DFT results

Task: estimate the PET-OMat-S (machine-learned potential) result for TaTi3Al8 (Cm) (remark: without LO-TO splitting).
Answer: highest optical phonon frequency at Γ 385 cm⁻¹

Task: estimate the LDA result for SbInPAs (R3m).
Answer: computed bandgap 0.00 eV

Q: What does r²SCAN give for fergusonite YNbO4 (C2/c)?
A: The harmonic mean of the directional hole effective masses is 1.817 mₑ.

Task: estimate the HSE06 result for BeZn₃TeS₃ (R3m).
Answer: computed bandgap 2.51 eV

Task: estimate the GGA-PBEsol result for SrTi2HfO6 (P4/mmm) (at 4 GPa).
Answer: DOS near E_F (about ±0.2 eV) 0.446 states/eV per atom

Q: What does r²SCAN give for NiPdSi (P4/nmm)?
A: The cell volume per atom is 12.6 Å3/atom.

Task: estimate the GGA-PBEsol result for Ta2MoWSi2C6 (Cm) (-1.2% biaxial strain in the (001) plane).
Answer: DOS near E_F (about ±0.4 eV) 0.396 states/eV per atom, strain energy E_s 3.767 meV/atom and average in-plane normal stress (+ tensile, − compressive) -4.181 GPa

Task: estimate the r2SCAN+rVV10 result for Zn2SnMg2Se5 (I4mm).
Answer: DOS near E_F (about ±0.2 eV) 0.151 states/eV per atom

Task: estimate the r²SCAN result for TiCo6Pt5 (Cmmm) (remark: doubtful).
Answer: crystal density 14.30 g/cm^3, mean NN distance 2.629 Å, lattice constant a 3.792 Å, b lattice parameter 11.17 Å, c-axis length 7.547 Å and average Pt-site bond length (8 nearest neighbors) 2.650 Å

Q: What does HSE06 give for ZrTi₃B₂ (P1) (P1 order with 41% unlike pairs)?
A: The computed bandgap is 0.00 eV.

Task: estimate the PET-OMat-S (machine-learned potential) result for Nb₅Ag₂ (I4/mmm).
Answer: elastic stiffness c44 15.33 GPa, VRH Poisson's ratio 0.414, aggregate compressional wave velocity V_P 4.420 km s⁻¹, polycrystalline transverse sound velocity 1.694 km s⁻¹ and Debye temperature from elastic constants 217.4 K

Task: estimate the PET-MAD-S 1.6 (machine-learned potential) result for CaTl₂Bi₂ (P6₃/mmc).
Answer: cell volume per atom 36.1 Å3/atom

Q: What does M05 give for RaP2O6 (P-31m) (on the lattice of RaAs2O6)?
A: The computed min. direct gap is 6.431 eV.

Q: What does r²SCAN give for Si₅C₃ (P4̄m2)?
A: The cell volume per atom is 13.3 Å3/atom.

Task: estimate the GGA-PBEsol result for Hf₃PdCoAgAl₃ (P6̄).
Answer: DOS near E_F (about ±0.2 eV) 0.441 states/eV per atom

Task: estimate the BEEF-vdW result for SbBPAs (R3m).
Answer: E_f 0.01 eV atom⁻¹